First-principles data

PET-OMAD-S (machine-learned potential) run on GeSi₇ [R3, rhombohedral] finished: volume per atom = 18.3 Å3/atom
PBEsol run on TaNbO₄ [Cmmm, orthorhombic] finished: volume per atom = 11.7 Å3/atom